Calculated properties

Formula; Symmetry; Case; Method; Remark; Result
IrNi5; P-62m; P = 8 GPa; PBEsol+DMFT; -; "highest long-lived on-site d-electron moment in the paramagnetic (PM) phase 0.263 μ_B; largest instantaneous d-shell magnetic moment 1.057 μ_B; quasiparticle mass enhancement 1/Z 1.687"
Ta3Ru; P4/mmm; ε_biax = -1.5% in the (001) plane; PBEsol+DMFT; -; "highest long-lived on-site d-electron moment in the paramagnetic (PM) phase 0.065 μ_B; largest instantaneous d-shell magnetic moment 1.500 μ_B; quasiparticle mass enhancement 1/Z 1.032"
Ni3Co7; C2/m; -; PBEsol+DMFT; -; "highest long-lived on-site d-electron moment in the paramagnetic (PM) phase 0.984 μ_B; largest instantaneous d-shell magnetic moment 1.670 μ_B; quasiparticle mass enhancement 1/Z 2.567"
Mn4GaGe3; R3; ε_biax = +2.4% in the (10-10) plane; PBEsol+DMFT; -; "highest long-lived on-site d-electron moment in the paramagnetic (PM) phase 1.714 μ_B; largest instantaneous d-shell magnetic moment 2.521 μ_B; quasiparticle mass enhancement 1/Z 3.620"
CaVNO2; I4/mcm; using the CaTaNO2 cell parameters; PBEsol+DMFT; -; "highest long-lived on-site d-electron moment in the paramagnetic (PM) phase 0.062 μ_B; largest instantaneous d-shell magnetic moment 1.532 μ_B; quasiparticle mass enhancement 1/Z 1.114"
Y2MnZrS6; R3; ε_biax = -1.6% in the (10-10) plane; PBEsol+DMFT; -; "highest long-lived on-site d-electron moment in the paramagnetic (PM) phase 4.740 μ_B; largest instantaneous d-shell magnetic moment 4.768 μ_B"
Ta2Mo5Co; Pmmm; -; PBEsol+DMFT; -; "highest long-lived on-site d-electron moment in the paramagnetic (PM) phase 0.921 μ_B; largest instantaneous d-shell magnetic moment 1.778 μ_B; quasiparticle mass enhancement 1/Z 1.960"
Y2CoMnCSi2; Cm; uniaxial strain ε = -3% along [001]; PBEsol+DMFT; -; "highest long-lived on-site d-electron moment in the paramagnetic (PM) phase 0.214 μ_B; largest instantaneous d-shell magnetic moment 1.884 μ_B; quasiparticle mass enhancement 1/Z 1.183"
IrMn2Al3; P4/mmm; -; PBEsol+DMFT; -; "highest long-lived on-site d-electron moment in the paramagnetic (PM) phase 1.792 μ_B; largest instantaneous d-shell magnetic moment 2.478 μ_B; quasiparticle mass enhancement 1/Z 3.644"
Ni3Cd; I4/mmm; on the lattice of Ni3Zn; PBEsol+DMFT; -; "highest long-lived on-site d-electron moment in the paramagnetic (PM) phase 0.194 μ_B; largest instantaneous d-shell magnetic moment 0.966 μ_B; quasiparticle mass enhancement 1/Z 1.857"
Fe2PtCo2Ni2; C2/m; using the Fe2PtPd2Ni2 cell parameters; PBEsol+DMFT; -; "highest long-lived on-site d-electron moment in the paramagnetic (PM) phase 2.635 μ_B; largest instantaneous d-shell magnetic moment 2.837 μ_B"
ZrTiV2Pd12; I4/mmm; -; PBEsol+DMFT; -; "highest long-lived on-site d-electron moment in the paramagnetic (PM) phase 1.914 μ_B; largest instantaneous d-shell magnetic moment 2.521 μ_B; quasiparticle mass enhancement 1/Z 2.711"
TaNb2Si6; I212121; 67% unlike-species pairs, I212121 ordering; PBEsol+DMFT; -; "highest long-lived on-site d-electron moment in the paramagnetic (PM) phase 0.094 μ_B; largest instantaneous d-shell magnetic moment 1.710 μ_B; quasiparticle mass enhancement 1/Z 1.045"
TiCo6Al6; Immm; ε_biax = -2% in the (001) plane; PBEsol+DMFT; -; "highest long-lived on-site d-electron moment in the paramagnetic (PM) phase 0.398 μ_B; largest instantaneous d-shell magnetic moment 1.677 μ_B; quasiparticle mass enhancement 1/Z 1.514"
Mn2Au4Pd3; C2/m; -; PBEsol+DMFT; not the ground state; "highest long-lived on-site d-electron moment in the paramagnetic (PM) phase 4.048 μ_B; largest instantaneous d-shell magnetic moment 4.124 μ_B"
Mn3Ga; P63/mmc; -; PBEsol+DMFT; -; "highest long-lived on-site d-electron moment in the paramagnetic (PM) phase 1.476 μ_B; largest instantaneous d-shell magnetic moment 2.412 μ_B; quasiparticle mass enhancement 1/Z 3.370"
MgMnTeO6; P312; P = 2 GPa; PBEsol+DMFT; not the ground state; "highest long-lived on-site d-electron moment in the paramagnetic (PM) phase 2.949 μ_B; largest instantaneous d-shell magnetic moment 3.149 μ_B"
Co6Pd2FeNi; Amm2; -; PBEsol+DMFT; -; "highest long-lived on-site d-electron moment in the paramagnetic (PM) phase 2.334 μ_B; largest instantaneous d-shell magnetic moment 2.664 μ_B"
MnGe2O5; P-1; using the HgGe2O5 cell parameters; PBEsol+DMFT; -; "highest long-lived on-site d-electron moment in the paramagnetic (PM) phase 4.880 μ_B; largest instantaneous d-shell magnetic moment 4.892 μ_B"
Na2TiWN4; I-4; -; PBEsol+DMFT; -; "highest long-lived on-site d-electron moment in the paramagnetic (PM) phase 0.000 μ_B; largest instantaneous d-shell magnetic moment 1.338 μ_B"
FeGe2SeTe2; C2/m; -; PBEsol+DMFT; doubtful: the cell's symmetry or starting geometry may have kept it from a lower structure; "highest long-lived on-site d-electron moment in the paramagnetic (PM) phase 2.762 μ_B; largest instantaneous d-shell magnetic moment 2.872 μ_B"
Mo5W4Al; P4/mmm; using the Ta5W4Al cell parameters; PBEsol+DMFT; -; "highest long-lived on-site d-electron moment in the paramagnetic (PM) phase 0.231 μ_B; largest instantaneous d-shell magnetic moment 1.769 μ_B; quasiparticle mass enhancement 1/Z 1.114"
NiAs-type vanadium(II) sulfide; -; P = 5 GPa; PBEsol+DMFT; -; "highest long-lived on-site d-electron moment in the paramagnetic (PM) phase 0.387 μ_B; largest instantaneous d-shell magnetic moment 1.929 μ_B; quasiparticle mass enhancement 1/Z 1.448"
KNaMnH6; I-4m2; -; PBEsol+DMFT; -; "highest long-lived on-site d-electron moment in the paramagnetic (PM) phase 3.255 μ_B; largest instantaneous d-shell magnetic moment 3.412 μ_B"